Calculated properties

Q: What does r2SCAN give for Ba2ZnSe2F2 [P-4m2]?
A: The avg. Bader charge (Ba) is 1.59 e, the avg. Bader charge (Zn) is 0.76 e, the avg. Bader charge (Se) is -1.12 e and the avg. Bader charge (F) is -0.85 e.

Q: What does r2SCAN give for Cu2Au6Sn [C2/m]?
A: The density of states at the Fermi energy including spin-orbit interaction is 0.30 per eV per atom.

Task: estimate the r2SCAN+rVV10 shifted to the HSE06 gap result for K2AgVSe4 [Fddd].
Answer: index of refraction along a at a wavelength of 589 nm 3.12, refractive index along the b axis at 589 nm 3.03 and refractive index at 589 nm for light polarized along c 2.94

Q: What does r2SCAN give for Sc3Au4Si4 [Immm]?
A: The heat of formation is -0.63 eV atom⁻¹.